Simulation summary

slab model of the antipolar orthorhombic Pbca Hf0.5Zr0.5O2 (001) surface (free-standing, 6 cation layers), 2 O replaced (2 F for each) per 53 Å² surface cell per side, layer-by-layer Hf/Zr ordering, indices of the 10.0 × 5.2 × 5.1 Å bulk cell by r2SCAN+rVV10 (remark: the same calculation in HSE06 missed its lab check; the k-mesh can miss a band edge) → ionization energy from the bulk VBM averaged over both surfaces 8.48 eV
V_O with added H near the a-HfO2/a-Al2O3 interface, within non-crystalline HfO2, 1.9 Å from interface no. 1 by r2SCAN (remark: one site in one model; the passivant doesn't stay bonded at the defect; a nearby site is lower; a lower state of another sort isn't counted; includes a wider rearrangement of the stack; the same calculation in HSE06 missed its lab check) → (+3/+1) charge transition level above the VBM of amorphous HfO2 2.00 eV
T-phase (P4mm) PbTiO3 (001) layer between two grounded Ir (001) contacts, thickness 16 cation planes, TiO2 at the lower interface and PbO at the upper, fcc Ir at the film's in-plane lattice constant, abrupt interfaces, one domain, P↑ pointing at the top interface, planes counted from the bottom, the interface P points away from by r2SCAN+rVV10 (remark: not checked against measurements) → layer-resolved out-of-plane cation–anion polar shift (cation layer 7) 0.36 Å, layer-resolved out-of-plane cation–anion polar shift (cation layer 8) 0.51 Å, layer-resolved out-of-plane cation–anion polar shift (cation layer 9) 0.36 Å, layer-resolved out-of-plane cation–anion polar shift (cation layer 10) 0.51 Å, layer-resolved out-of-plane cation–anion polar shift (cation layer 11) 0.36 Å, layer-resolved out-of-plane cation–anion polar shift (cation layer 12) 0.51 Å
Mo(N(CH3)2)4 adsorbed on Mo(110) precovered with 9.1 CO per nm², 1.75 nm² cell by rev-vdW-DF2 (remark: this method missed its lab check on clean surfaces; an adsorbed state may be short-lived; it binds differently on the clean surface) → change in E_ads with respect to the pristine surface (positive = less strongly bound) 1.16 eV
indium zinc oxide (amorphous, 1 In per 2 Zn), O atom (neighbours Zn at 1.89 Å (which has 4 O), Zn at 1.90 Å (4 O), In at 2.19 Å (5 O); 3.12 Å from the defect) at an O vacancy (charge 0; the missing O was bonded to 2 In and 2 Zn; nearest metals Zn at 1.5 Å, Zn at 1.6 Å, In at 2.3 Å, In at 2.6 Å and Zn at 2.9 Å) by r2SCAN (remark: such values missed their lab check; a learned potential made the glass) → ¹⁷O quadrupolar coupling constant C_Q 3.84 MHz, quadrupolar asymmetry parameter η_Q 0.04
the intermediate in the aqueous cleavage of the Si-Ge bond of SiH3-GeH3 (a cluster model of SiGe) by water (helped by NH3), 3 further explicit waters, etchant at 1 mol/L, direct path with no adduct; at this point: with the bond broken and a new group on the center by B3LYP-D4/C-PCM → Si–Ge(leaving group) distance 4.380 Å, interatomic distance between Si and O in the new bond 1.664 Å, ∠(new bond, bond to LG) 39 deg
single Ta atom on freestanding 1H-MoSe2 monolayer with two adjacent Se column vacancies (four Se atoms missing) by RPBE on r2SCAN+rVV10 geometries (remark: not checked against measurements; leaving the opening costs more; at its deepest site the atom has taken the place of one Mo, which it pushed off) → barrier to cross the sheet from its most stable binding site 0.91 eV
P (No. 64), A17 type, a < c < b, (010)[101] shear with the other stress components relaxed by r2SCAN+rVV10 → shortest P–P bond length at peak stress among bonds present in the unstrained crystal 2.21 Å, length of the longest original P–P bond at the stress maximum 2.25 Å
Si(111), with one H on each top Si atom, then modified (H replaced by I: 0.9 per nm²), recoil ejection of SiI from the surface, kick along the outward normal to the group SiI as a whole, which has 3 Si-Si bonds to the surface and whose Si lies 2.49 Å below the highest atom, 1.15 nm² cell at 0 K, one trajectory after a recoil of 30.81 eV by r2SCAN molecular dynamics → vertical displacement of SiI at 8.57 fs 0.530 Å, vertical displacement of SiI at 17.36 fs 1.06 Å, vertical displacement of SiI at 26.26 fs 1.57 Å, vertical displacement of SiI at 35.29 fs 2.07 Å, vertical displacement of SiI at 44.46 fs 2.56 Å, vertical displacement of SiI at 53.79 fs 3.06 Å
clean iridium (111) surface, ordered monolayer of the alkyne C6H10 (R-C≡CH → RCC* + ½ H2, R = butyl), 1-molecule cell, 5.24 molecules/nm² by optB88-vdW on rev-vdW-DF2 geometries (remark: not checked against measurements; noisy by about 0.05 eV) → Φ_bare 5.77 eV
bare β-Ga2O3(010), ordered monolayer of the alcohol C10H5F17O (R-OH → RO* + H*, R = 1H,1H,2H,2H-perfluorodecyl, H* on a surface anion), 1-molecule cell, 1.46 molecules/nm² by r2SCAN+rVV10 on rev-vdW-DF2 geometries (remark: this kind of calculation missed its lab check; such changes were mostly too negative; includes a rearrangement of the surface) → work function change upon coating (vacuum level shift, no band bending) 0.11 eV
molybdite (MoO3), point defect Au_{Mo}, chemical potentials referenced to the elemental phases by HSE06 (remark: a hybrid suits this metal reservoir poorly; not checked against measurements) → formation energy with the Fermi level at midgap 10.38 eV, defect charge state q (E_F at midgap) 0.00 e, defect formation energy at the valence band maximum (q = +1) 9.32 eV, defect formation energy at the valence band maximum (q = 0) 10.38 eV, defect formation energy at the valence band maximum (q = -3) 18.01 eV, defect formation energy at the valence band maximum (q = -4) 21.03 eV